At the r2SCAN level, a (010) slab of ScZr₂Bi in Cmcm, no. 63 (d_slab = 10.4 Å) shows a surface formation energy of 0.7 J m⁻².